With r²SCAN+rVV10, we obtain for ordered Cs0.75Rb0.125Na0.125Pb (No. 205) a volume per atom of 48.1 Å3/atom.